Simulation summary

Compound, Space group, Case, Theory, Remark, Result
NiSi2, Fm-3m, "+3% uniaxial strain along [001], other dimensions held", DFT (LDA), without LO-TO splitting, ω_max(Γ) 327 cm^-1
NiMn2Se4, Fd-3m, -, DFT-PBE, doubtful, ΔH_f -0.44 eV per atom
GeSi₅N₈, R-3m, -, DFT-PBEsol, -, average volume per atom 8.6 Å³/atom
Cd₂Zr, Fd-3m, -, DFT-PBEsol, -, DOS within ~0.2 eV of E_F 1.346 states/eV per atom; G_Hill 48.37 GPa; E_Hill 125.2 GPa; C11 163.8 GPa; C12 70.08 GPa; C44 49.41 GPa